{"formula": "ScMnBe4", "sg": "#216", "case": "no spin", "xc": "r2SCAN meta-GGA", "formation energy [eV per atom]": -0.02}
{"formula": "LiSrWF8", "sg": "#82", "xc": "r²SCAN+U", "formation energy [eV per atom]": -3.27}
{"formula": "NiPtAl2", "sg": "#123", "xc": "r2SCAN meta-GGA", "formation energy [eV per atom]": -0.82}
{"formula": "SrCu2Cd(CN)4", "sg": "#6", "xc": "r2SCAN meta-GGA", "formation energy [eV per atom]": -0.02}
{"formula": "cubic perovskite AgMgF3", "sg": "Pm-3m", "xc": "DFT (PBE)", "formation energy [eV per atom]": -2.47}
{"formula": "Li2CaBi", "sg": "#225", "xc": "r2SCAN meta-GGA", "formation energy [eV per atom]": -0.46}
{"formula": "SrCu4P2", "sg": "#136", "xc": "r²SCAN+rVV10", "formation energy [eV per atom]": -0.45}
{"formula": "Pb2CdF6", "sg": "#139", "xc": "optB86b-vdW", "formation energy [eV per atom]": -2.38}
{"formula": "Sc2ClF5", "sg": "#38", "xc": "r²SCAN+rVV10", "formation energy [eV per atom]": -3.95}
{"formula": "CaGdTi2O6", "sg": "#31", "xc": "r2SCAN meta-GGA", "formation energy [eV per atom]": -3.49}
{"formula": "Y2CuTe3Cl", "sg": "#156", "xc": "r²SCAN+rVV10", "formation energy [eV per atom]": -1.44}
{"formula": "Rb2NaPbAs2", "sg": "#72", "xc": "r2SCAN meta-GGA", "formation energy [eV per atom]": -0.49}
{"formula": "BaIn2Te4", "sg": "Cccm", "xc": "r2SCAN meta-GGA", "formation energy [eV per atom]": -0.98}
{"formula": "niobium hemicarbide", "sg": "#164", "xc": "DFT (PBE)", "formation energy [eV per atom]": -0.50, "experimental value": "Nb2C (phase not stated): formation enthalpy = -45.4 kcal/mol (298 K)"}
{"formula": "K4CuO2Br2", "sg": "#72", "xc": "r²SCAN+rVV10", "formation energy [eV per atom]": -1.50}
{"formula": "W3Te2S4", "sg": "#8", "xc": "r²SCAN+D4", "formation energy [eV per atom]": -0.60}
{"formula": "bismuthyl fluoride", "sg": "#87", "xc": "HSE06 hybrid DFT", "formation energy [eV per atom]": -1.72}
{"formula": "NiPt(BO3)2", "sg": "#148", "xc": "DFT (PBE)", "formation energy [eV per atom]": -1.46}
{"formula": "K2Cu3SiF12", "sg": "Pn-3m", "xc": "r²SCAN+rVV10", "formation energy [eV per atom]": -2.60}
{"formula": "Cs2CuO2", "sg": "#71", "xc": "r²SCAN+rVV10", "formation energy [eV per atom]": -1.03}
{"formula": "Ba2CuPdO4", "sg": "#11", "xc": "r2SCAN meta-GGA", "formation energy [eV per atom]": -1.82}
{"formula": "Na2NiFeO4", "sg": "#2", "xc": "r²SCAN+U", "formation energy [eV per atom]": -1.57}
{"formula": "Heusler Ni2TaAl", "xc": "r2SCAN meta-GGA", "formation energy [eV per atom]": -0.47}
{"formula": "MnRuPd6", "sg": "#225", "xc": "r2SCAN meta-GGA", "formation energy [eV per atom]": -0.12}